DFT results

GaAg3Mg4 in P4/mmm was studied in r²SCAN, where its closest Mg–Ag contact distance equals 2.86 Å and its closest Mg–Ga contact distance equals 2.89 Å.
BiPd4Sr2As3 in P-4m2 was studied in r²SCAN, where its closest Pd–As contact distance equals 2.46 Å, its closest Pd–Bi contact distance equals 2.73 Å and its closest Sr–Pd contact distance equals 3.34 Å.
Within r²SCAN, InNb4SiC2 in P-6m2 is found to have a closest Nb–C contact distance of 2.19 Å, a closest Nb–Si contact distance of 2.65 Å and a closest Nb–In contact distance of 3.03 Å.
InZnAu4Mg2 in R-3m was studied in r²SCAN, where its closest Au–Zn contact distance equals 2.70 Å, its closest Mg–Au contact distance equals 2.75 Å and its closest Au–In contact distance equals 2.89 Å.